First-principles data

1. SrMg2InSn (I4mm): r²SCAN mean atomic volume 27.9 Å3/atom
2. Cd3MgN8Ti4 (P1): HSE mean atomic volume 13.5 Å3/atom
3. AsCTi3 (Cmcm): GGA-PBEsol mean atomic volume 13.4 Å3/atom
4. AgAlBaGe2 (I-4m2): PET-OMAD-S (machine-learned potential) mean atomic volume 21.9 Å3/atom
5. CdHg6S2Te8Zn3 (Cm): PET-OMat-S (machine-learned potential) mean atomic volume 32.5 Å3/atom
6. Ag2CaF8Sr (I422): SevenNet-l3i5 (machine-learned potential) mean atomic volume 15.2 Å3/atom
7. FeGa6Ni (Pmn21): MACE-MPA-0 (machine-learned potential) mean atomic volume 16.1 Å3/atom
8. Mg2Rh2Zn (P4/mbm): r2SCAN+D3(BJ)-ATM mean atomic volume 15.9 Å3/atom
9. Hf4N8SnZr (Amm2): HSE mean atomic volume 11.9 Å3/atom
10. CuAgGa4As2Te4 (C222): r²SCAN mean atomic volume 26.8 Å3/atom
11. Co8Fe4GeSi3 (P4/mmm): r²SCAN mean atomic volume 11.1 Å3/atom
12. ordered Zr0.5Hf0.5Pd (Cmmm): r²SCAN mean atomic volume 18.4 Å3/atom
13. HfZr2TiN4 (P3m1): r²SCAN mean atomic volume 11.3 Å3/atom
14. LaBiO2Se (P21/m): SevenNet-0 (machine-learned potential) mean atomic volume 21.3 Å3/atom
15. ordered Rb0.8K0.2F (I4/m): r²SCAN mean atomic volume 21.7 Å3/atom
16. GeRu3 (P63/mmc): MS-B86bl mean atomic volume 13.7 Å3/atom